DFT results

Task: estimate the r²SCAN + SOC result for IrCo$_2$NiSe$_8$ in P2/m, monoclinic.
Answer: orbital moments (spins along [0.17 0 1], Ni) 0.071 μB and orbital moments (spins along [0.17 0 1], Co) 0.067 μB

Q: What does r²SCAN + SOC give for Pt$_2$Ni$_2$V in C2/m, monoclinic?
A: The orbital moments (spins along b, V) is -0.007 μB, the orbital moments (spins along b, Ni) is 0.014 μB, the orbital moments (spins along [−0.15 0 1], V) is -0.005 μB, the orbital moments (spins along [−0.15 0 1], Ni) is 0.028 μB and the orbital moments (spins along [−0.15 0 1], Pt) is 0.032 μB.

Task: estimate the r²SCAN + SOC result for Mn2GaC in R-3m.
Answer: orbital moments (spins along c, Mn) 0.017 μB and orbital moments (spins along a, Mn) 0.028 μB

Task: estimate the r²SCAN + SOC result for TaInMnO$_6$ in P4$_2$nm, tetragonal.
Answer: orbital moments (spins along c, Mn) -0.017 μB and orbital moments (spins along a, Mn) -0.022 μB